Calculated properties

Calculations on Zr$_\text{Al}^{×}$ in L12 zirconium trialuminide (#221) (Al-rich limit, 32-atom supercell) with LDA (remark: doubtful: it includes the strain energy of another functional's geometry) yield an E$_f$ of 2.22 eV. With HSE, we obtain for a neutral C vacancy (next to 1 Hf and 5 Ti) in HfTi4C5 (I4/m) (40-atom cell) a D(E) averaged from about 0.4 eV below to about 0.4 eV above E$_F$ of 0.128 states/eV per atom. Calculations on the monoclinic sodium nickelate (100) surface (film 10.0 angstroms in thickness) with r²SCAN yield a surface formation energy of 1.27 J m⁻². With HSE12s, we obtain for Mg2Sc2Ag3 (R-3m) a calculated bandgap of 0.00 eV. With BEEF-vdW, we obtain for Hg$_\text{Zn}$ (9-fold site) in Ca$_3$PtZn$_3$ (#2) (1 in every 12 substituted) a D(E) averaged from about 0.4 eV below to about 0.4 eV above E$_F$ of 0.608 states/eV per atom. Calculations on the RuRh$_4$Pt$_4$ (100) surface (#139) (film 16.3 angstroms in thickness) with r²SCAN yield a D(E) averaged from about 0.2 eV below to about 0.2 eV above E$_F$ of 1.443 states/eV per atom. Calculations on the (110) surface of FeCo4 (I4/m) (13.2 Å film) with r²SCAN yield a work function φ of 4.19 eV. Calculations on the (110) surface of L10 NiFe (P4/mmm) (8.7 Å film) with CHGNet 0.3.0 (machine-learned potential) yield a surface formation energy of 1.36 J m⁻². Calculations on W$_2$MoN$_3$ (#187) with PET-MAD-S 1.6 (machine-learned potential) yield an elastic stiffness constant C$_{44}$ of 81.35 GPa, a Poisson's ratio from the Hill-averaged bulk and shear moduli of 0.332, a longitudinal wave velocity of the polycrystalline aggregate of 5.899 km/s, a polycrystalline shear wave velocity of 2.956 km/s and a Debye temperature Θ$_D$ from the average sound velocity of 456.4 K. Calculations on a (100) film of Sc$_4$Ga$_2$O (roughly 8 angstroms thick, using the ordered phase's crystallographic axes, outermost scandium atoms replaced by lutetium) with r²SCAN yield a work function φ of 3.26 eV. Calculations on the (11-20) surface of PdS (P63/mmc) (10.8 Å film) with LDA yield a D(E) averaged from about 0.2 eV below to about 0.2 eV above E$_F$ of 0.509 states/eV per atom. With HSE, we obtain for H$_\text{i}^{×}$ in CaScPt$_2$Al (#119) (25-atom supercell, referenced to the pure elements) (remark: doubtful: it includes the strain energy of another functional's geometry) an E$_f$ of 0.01 eV. Calculations on PtSeS (#10) with r²SCAN (remark: doubtful: it includes the strain energy of another functional's geometry) yield an energy relative to the composition-weighted average of PtS$_2$ and PtSe$_2$ in their R$\bar{3}$m forms of 2.867 meV atom⁻¹. Calculations on La$_2$Fe$_2$CoPtB$_4$ (#21) with SevenNet-l3i5 (machine-learned potential) yield a Hill-averaged shear modulus G$_H$ of 49.44 GPa, a VRH Young's modulus of 128.8 GPa, a highest Γ-point phonon frequency of the simulation cell of 603.3 cm-1, an energy relative to the composition-weighted average of LaFeCoB$_2$ and LaFePtB$_2$ in their I$\bar{4}$m2 forms of -8.339 meV atom⁻¹, a Poisson's ratio from the Hill-averaged bulk and shear moduli of 0.303 and a longitudinal wave velocity of the polycrystalline aggregate of 4.737 km/s. Calculations on the Sr$_2$Ag$_2$In (010) surface (#15) (film 12.2 angstroms in thickness) with mBEEF (remark: doubtful: it includes the strain energy of another functional's geometry) yield a surface formation energy of 0.67 J m⁻². With HSE, we obtain for Ca10H10BrCl19 (P1) a calculated width of the largest electronic gap close to E$_F$ of 7.120 eV and a calculated energy gap between occupied and unoccupied states of 7.120 eV.